the hcp Ru(0001) / D022 Al3Nb(112) junction, listed from the bottom up, matched at 13:3 surface cells, strained by up to 2%, each crystal's close-packed rows turned from the last one's by 21° | r2SCAN (remark: this method missed its lab check; an idealized interface) | work of adhesion (between the lower Ru and the upper Al3Nb): 4.04 J/m²
hcp Ru(0001) / C40 TaSi2(0001) junction, bottom-up layer order, 3:1 surface-cell ratio, up to 1% applied strain, close-packed rows parallel | RPBE (remark: the same calculation in r2SCAN missed its lab check; an idealized interface) | work of adhesion (between the lower Ru and the upper TaSi2): 4.58 J/m²
N-terminated rock-salt TaN(111) / bcc W(110) junction, stack order bottom → top, 5:6 coincidence-lattice match, strained by at most 1%, twist angle 19° between consecutive crystals' close-packed rows | PBEsol (remark: the same calculation in r2SCAN missed its lab check; an idealized interface) | work of adhesion (between the lower TaN and the upper W): 3.08 J/m²
the hcp Ru(0001) / 11 atomic planes of Ta-terminated rock-salt TaN(111) / hcp Ru(0001) junction, listed from the bottom up, matched at 4:3:4 surface cells, strained by up to 0.3%, each crystal's close-packed rows turned from the last one's by 30° then 30° | r2SCAN (remark: this method missed its lab check; an idealized interface) | work of adhesion (between the TaN and the upper Ru): 5.86 J/m²
the bcc Mo(110) / L12 Zr3Al(111) junction, listed from the bottom up, matched at 18:4 surface cells, strained by up to 2.3%, close-packed rows parallel | RPBE (remark: the same calculation in r2SCAN missed its lab check; an idealized interface) | work of adhesion (between the lower Mo and the upper Zr3Al): 3.70 J/m²
hcp Ru(0001) / Ti-terminated C49 TiSi2(010) junction, stack order bottom → top, 12:6 coincidence-lattice match, strained by at most 1.8%, twist angle 14° between consecutive crystals' close-packed rows | RPBE (remark: the same calculation in r2SCAN missed its lab check; an idealized interface) | work of adhesion (between the lower Ru and the upper TiSi2): 3.35 J/m²
the hcp Ru(0001) / 6 atomic planes of rock-salt TiN(001) / hcp Ru(0001) junction, listed from the bottom up, matched at 16:11:16 surface cells, strained by up to 2.1%, each crystal's close-packed rows turned from the last one's by 4° then 4° | RPBE (remark: the same calculation in r2SCAN missed its lab check; an idealized interface; a lower structure may exist) | work of adhesion (between the TiN and the upper Ru): 1.45 J/m²
bcc Mo(110) / Pnma Ru2Si(010) junction, stack order bottom → top, 11:2 coincidence-lattice match, strained by at most 0.4%, twist angle 6° between consecutive crystals' close-packed rows | PBEsol (remark: the same calculation in r2SCAN missed its lab check; an idealized interface) | work of adhesion (between the lower Mo and the upper Ru2Si): 4.81 J/m²
C2/m CuAl(010) / 4 atomic planes of hcp Ru(0001) / C2/m CuAl(010) junction, bottom/middle/top, surface cell ratio 1:11:1, ε_max = 3.5%, in-plane rotation of close-packed rows between adjacent crystals 5° (lower interface), 5° (upper interface) | PBEsol (remark: the same calculation in r2SCAN missed its lab check; an idealized interface) | work of adhesion (between the Ru and the upper CuAl): 4.21 J/m²
bcc Ta/fcc Cu heterointerface with Ta(110) ∥ Cu(111) as the contact planes, stack order bottom → top, 10:14 coincidence-lattice match, strained by at most 1.6%, twist angle 9° between consecutive crystals' close-packed rows | r2SCAN (remark: this method missed its lab check; an idealized interface) | work of adhesion (between the lower Ta and the upper Cu): 3.51 J/m²
the fcc Cu(111) / MnP-type PdSi(010) junction, listed from the bottom up, matched at 24:4 surface cells, strained by up to 1.4%, each crystal's close-packed rows turned from the last one's by 5° | PBEsol (remark: the same calculation in r2SCAN missed its lab check; an idealized interface) | work of adhesion (between the lower Cu and the upper PdSi): 2.60 J/m²
CsCl-type IrAl(110) / Si-terminated fluorite NiSi2(111) junction, listed from the bottom up, strained by up to 1.6%, each crystal's close-packed rows turned from the last one's by 9° | PBEsol (remark: the same calculation in r2SCAN missed its lab check; an idealized interface) | work of adhesion (between the lower IrAl and the upper NiSi2): 2.47 J/m²
fcc Cu(111) / Ca-terminated CrB-type CaSi(010) junction, bottom-up layer order, 6:2 surface-cell ratio, up to 1.9% applied strain, close-packed rows parallel | r2SCAN (remark: this method missed its lab check; an idealized interface; a lower structure may exist) | work of adhesion (between the lower Cu and the upper CaSi): 1.40 J/m²
fcc Cu(111) / Al4-terminated Pnma Al3Ni(011) junction, stack order bottom → top, 20:2 coincidence-lattice match, strained by at most 2.1%, twist angle 7° between consecutive crystals' close-packed rows | RPBE (remark: the same calculation in r2SCAN missed its lab check; an idealized interface) | work of adhesion (between the lower Cu and the upper Al3Ni): 2.00 J/m²
the fcc Cu(111) / one sheet of graphene / fcc Cu(111) junction, listed from the bottom up, strained by up to 1.3%, close-packed rows parallel, the two leads aligned, taking the sheet's zigzag rows | rev-vdW-DF2 (remark: the same calculation in r2SCAN missed its lab check; an idealized interface) | work of adhesion (between the graphene and the upper Cu): 0.40 J/m²
the fcc Cu(111) / 2 atomic planes of rock-salt TiN(001) / fcc Cu(111) junction, listed from the bottom up, matched at 5:3:5 surface cells, strained by up to 2.3%, each crystal's close-packed rows turned from the last one's by 14° then 14°, the two leads aligned | PBEsol (remark: the same calculation in r2SCAN missed its lab check; an idealized interface) | work of adhesion (between the TiN and the upper Cu): 1.62 J/m²
fcc Cu(111) / L12 Zr3Al(111) junction, stack order bottom → top, 19:3 coincidence-lattice match, strained by at most 1.4%, twist angle 7° between consecutive crystals' close-packed rows | PBEsol (remark: the same calculation in r2SCAN missed its lab check; an idealized interface) | work of adhesion (between the lower Cu and the upper Zr3Al): 3.31 J/m²
C11b MoSi2(110) / 4 atomic planes of bcc Ta(110) / C11b MoSi2(110) junction, bottom/middle/top, surface cell ratio 3:7:3, ε_max = 2.1%, in-plane rotation of close-packed rows between adjacent crystals 6° (lower interface), 6° (upper interface) | RPBE (remark: the same calculation in r2SCAN missed its lab check; an idealized interface) | work of adhesion (between the Ta and the upper MoSi2): 3.84 J/m²
the fcc Cu(111) / 3 atomic planes of Ta-terminated rock-salt TaN(111) / hcp Ru(0001) junction, listed from the bottom up, matched at 13:9:12 surface cells, strained by up to 1.4%, each crystal's close-packed rows turned from the last one's by 14° then 30° | PBEsol (remark: the same calculation in r2SCAN missed its lab check; an idealized interface) | work of adhesion (between the lower Cu and the TaN): 4.25 J/m² | work of adhesion (between the TaN and the upper Ru): 5.88 J/m²
fcc Cu(111) / Al-terminated Cmmm Al2Ti(001) junction, stack order bottom → top, 18:4 coincidence-lattice match, strained by at most 2.5%, twist angle 2° between consecutive crystals' close-packed rows | PBEsol (remark: the same calculation in r2SCAN missed its lab check; an idealized interface) | work of adhesion (between the lower Cu and the upper Al2Ti): 3.07 J/m²
coherent interface of Cu(111) with two sheets of h-BN, near-coincidence 1:1 cell, rotated through 0°, BN layer under 0.7% and 0.7% in-plane strain | r2SCAN (remark: this method missed its lab check; an idealized interface) | work of adhesion: 0.15 J/m²
Rh/TiN/Rh sandwich with fcc (111) metal and a 2-plane B1 TiN(001) interlayer, stacking sequence from the bottom, 16:11:16 surface-cell match, coherency strain at most 1.6%, relative azimuthal rotation of close-packed rows between neighbours 4° then 4°, untwinned leads of identical orientation | PBEsol (remark: the same calculation in r2SCAN missed its lab check; an idealized interface) | work of adhesion (between the TiN and the upper Rh): 2.29 J/m²
the CsCl-type NiAl(110) / 7 atomic planes of Ta-terminated rock-salt TaN(111) / CsCl-type NiAl(110) junction, listed from the bottom up, matched at 8:11:8 surface cells, strained by up to 2.4%, each crystal's close-packed rows turned from the last one's by 8° then 8° | PBEsol (remark: the same calculation in r2SCAN missed its lab check; an idealized interface) | work of adhesion (between the TaN and the upper NiAl): 4.18 J/m²
fcc Cu(111) / Al3W-terminated P6322 Al5W(10-10) junction, stack order bottom → top, 8:1 coincidence-lattice match, strained by at most 1.9%, twist angle 8° between consecutive crystals' close-packed rows | r2SCAN (remark: this method missed its lab check; an idealized interface) | work of adhesion (between the lower Cu and the upper Al5W): 2.87 J/m²
coincidence interface of tetragonal MoSi2(110) with N-terminated WC-type TaN(0001), near-coincidence 4:9 cell, rotated through 0.1°, TaN layer under 2.8% and 2.5% in-plane strain | PBEsol (remark: the same calculation in r2SCAN missed its lab check; an idealized interface; the parted face is only metastable) | work of adhesion: 2.72 J/m² | work of separation (each face keeping its interfacial atoms): 3.59 J/m²
hcp Ru(0001) / Ca-terminated CrB-type CaSi(010) junction, bottom-up layer order, 6:2 surface-cell ratio, up to 2% applied strain, close-packed rows parallel | r2SCAN (remark: this method missed its lab check; an idealized interface; a lower structure may exist) | work of adhesion (between the lower Ru and the upper CaSi): 2.42 J/m²
metal stack of fcc Ir(111), 2 atomic planes of hexagonal close-packed Ru(0001), and fcc Ir(111), in bottom-up order, at most 0.4% strain, no twist between close-packed rows, electrodes mutually aligned | r2SCAN (remark: this method missed its lab check; an idealized interface) | work of adhesion (between the Ru and the upper Ir): 5.53 J/m²
Ir(111) under a methylated silica monolayer that faces it with 4 methyl groups per Si8O12 cell, low-k model surface | RPA (remark: not checked against measurements; an idealized interface; sensitive to the k-points) | work of adhesion: 0.137 J/m²
D022 Al3Nb(112) / 7 atomic planes of N-terminated rock-salt TiN(111) / D022 Al3Nb(112) junction, stacking sequence from the bottom, 3:10:3 surface-cell match, coherency strain at most 3.1%, relative azimuthal rotation of close-packed rows between neighbours 28° then 28°, untwinned leads of identical orientation | PBEsol (remark: the same calculation in r2SCAN missed its lab check; an idealized interface; a lower structure may exist) | work of adhesion (between the TiN and the upper Al3Nb): 3.69 J/m²
the coincidence interface of B20 CoSi(001) with Ta-terminated WC-type TaN(0001), matched at 8:21 surface cells, rotated by 0°, TaN strained by -0.5% and -1.5% | PBEsol (remark: the same calculation in r2SCAN missed its lab check; an idealized interface; the interface was relaxed in a higher electronic state; its electronic or magnetic state is unsure) | work of adhesion: 4.50 J/m²
L12 Al3Sc(111) / 6 atomic planes of rock-salt TiN(001) / L12 Al3Sc(111) junction, stacked bottom to top, 3:10:3 surface unit cells, max. strain 2.3%, parallel close-packed directions, aligned electrodes | PBEsol (remark: the same calculation in r2SCAN missed its lab check; an idealized interface) | work of adhesion (between the TiN and the upper Al3Sc): 1.38 J/m²
bcc Mo(110) / 6 atomic planes of O-terminated monoclinic MoO2(010) / bcc Mo(110) junction, bottom/middle/top, surface cell ratio 12:3:12, ε_max = 2.8%, in-plane rotation of close-packed rows between adjacent crystals 12° (lower interface), 12° (upper interface) | r2SCAN (remark: this method missed its lab check; an idealized interface; a layer is distorted or partly rebuilt; it has moments that may be an artifact; a lower structure may exist) | work of adhesion (between the MoO2 and the upper Mo): 3.17 J/m²